formula & symmetry & system & theory & ¹⁴N NQCC [MHz] & integrated spin magnetization in the atom's Voronoi volume [electrons] \\
\hline
beta-Si3N4 & P63/m & C on N's site next to Ge on Si's site, charge 0, spin 1/2, on the N site with 3 Si at a mean 1.73 Å, about Cs symmetry, nucleus: N with 3 Si at 1.73 Å, 2.85 Å from the atom with the most spin, mean of 2 alike & r²SCAN on HSE06 geometries & -2.19 & 0.015 \\